Computed values

crystal	symmetry	method	m_h* (harmonic average over directions) [m_0]
BaAgSF	P4/nmm	LAK	1.050